Simulation summary

With r²SCAN, we obtain for orthorhombic Ge<sub>2</sub>Pd<sub>3</sub> (#62) a B<sub>0</sub> of 152 GPa.
With GGA-PBEsol, we obtain for Ni2CuSi (I4/mmm) a B<sub>0</sub> of 220 GPa.